crystal	theory	result
SnO(001) [P4/nmm]/Si(100) [Fd-3m]	r²SCAN+rVV10 with HSE06 band edges	valence band offset ΔEv (positive if lower in Si) 0.428 eV; conduction band offset ΔEc (positive if lower in Si) -0.446 eV
BaS(100) [Fm-3m]/RbCl(100) [Fm-3m]	r²SCAN+rVV10 with HSE06 band edges	valence band offset ΔEv (positive if lower in RbCl) 2.47 eV; conduction band offset ΔEc (positive if lower in RbCl) -0.754 eV
P42/mnm MgF2(100) on Pnma K2SO4(001)	r²SCAN+rVV10 with HSE06 band edges	valence band offset ΔEv (positive if lower in K2SO4) -2.35 eV; conduction band offset ΔEc (positive if lower in K2SO4) -0.304 eV
Fm-3m CaF2(111) on P63mc PbI2(0001) [4H polytype]	r²SCAN+rVV10 with HSE06 band edges	valence band offset ΔEv (positive if lower in PbI2) -3.06 eV; conduction band offset ΔEc (positive if lower in PbI2) 4.23 eV